First-principles data

r²SCAN run on melilite-type Ge2MgO7Sr2, under uniaxial strain of +0.5% in the [001] direction finished: E_strain = 0.088 meV/atom, longitudinal stress in uniaxial tension (+) or compression (−) = 0.555 GPa
SevenNet-0 (machine-learned potential) run on CuTaS3 (Pnma), +2% biaxial strain in the (001) plane finished: E_strain = 3.494 meV/atom, average in-plane normal stress (+ tensile, − compressive) = 1.382 GPa
GFN1-xTB (tight binding) run on zinc blende gallium(III) nitride, (001) plane strained biaxially by -0.75% finished: E_strain = 0.684 meV/atom, average in-plane normal stress (+ tensile, − compressive) = -1.153 GPa
MACE-MPA-0 (machine-learned potential) run on FeCo3 (Cmmm), +2.4% biaxial strain in the (001) plane, other dimensions held finished: E_strain = 13.96 meV/atom, average in-plane normal stress (+ tensile, − compressive) = 7.950 GPa